First-principles data

[PET-OMat-S (machine-learned potential)] Cu2SnSSe2 (Cmc21), (110) surface, 5.9 Å film: surface energy = 0.29 J/m2
[DFT (r2SCAN)] Ru9WTa2 (P4/mmm, no. 123), neutral Ta(W), 48 atoms/cell: density of states within about 0.4 eV of the Fermi level = 1.014 states/eV per atom
[r2SCAN+SOC] Ca2Pd4ZnGe3 (P-4m2), Ag substituting for Pd (site 1 of 3), 1 in 16 (remark: doubtful: it includes the strain energy of another functional's geometry): substitution energy = 1.18 eV
[DFT (r2SCAN)] FeUSi (Pnma, no. 62), Zr(U), doped with 25% zirconium (remark: doubtful): spin polarisation near the Fermi level = 29.68 %, net spin moment of the cell = 2.143 μB, largest spin moment on one atom = 1.975 μB
[DFT (r2SCAN)] Al2Cu3Y (P6/mmm, no. 191), neutral Al(Cu), 54 atoms/cell: mean outward shift of the defect site's first shell of neighbours = 0.040 Å, largest shift of a host atom = 0.111 Å
[MN15-L] WPtVMoSe8 (P2, no. 3): reflectance at 589 nm = 37.44 %, refractive index at 589 nm = 3.347, extinction coefficient at 589 nm = 1.582, refractive index at 193 nm = 1.670, extinction coefficient at 193 nm = 1.769
[rMS-RPBEl] (11-20)-oriented Au2ScYGe2 surface (P3m1, no. 156), 4.4 Å thick: work function = 4.01 eV
[DFT (PBEsol)] Ga4B3As7 (Cm, no. 8), neutral V(Ga) (site 3 of 4), 42 atoms/cell (remark: doubtful): net spin moment of the cell = 0.491 μB, largest spin moment on one atom = 0.075 μB
[AM05] InHgTlCl6 (P312, no. 149), neutral H(i), 27 atoms/cell: net spin moment of the cell = 1 μB, largest spin moment on one atom = 0.494 μB
[HISS] Mo3W5 (R32, no. 155) (remark: doubtful): density of states within about 0.2 eV of the Fermi level = 0.279 states/eV per atom
[r2SCAN+rVV10] NbZr3S8 (R-3m, no. 166), neutral S(i), 24 atoms/cell: density of states within about 0.4 eV of the Fermi level = 0.350 states/eV per atom
[DFT (PBEsol)] K2AuCoO4 (Amm2), (010) surface, 4.4 Å film: surface energy = 0.18 J/m2
[SevenNet-l3i5 (machine-learned potential)] CuTlF3 (I4/mcm, no. 140): formation energy = -1.69 eV/atom
[DFT (r2SCAN)] 3R beta-CuCNS (R3m, no. 160), Ge(S), 1 in every 8 substituted: lattice constant a = 3.788 Å, lattice constant c = 16.52 Å, mean distance from the doped site to its nearest neighbour = 1.937 Å, change in volume per atom = 0.849 %
[hybrid DFT (HSE06)] Al8Mn4Lu (C2/m, no. 12), Sn(Al) (14-fold site), 1 in every 16 substituted (remark: doubtful: the cell isn't fully relaxed): density of states within about 0.4 eV of the Fermi level = 0.276 states/eV per atom
[PET-MAD-S 1.6 (machine-learned potential)] SrBa3Po4 (Pm-3m, no. 221): formation energy = -1.86 eV/atom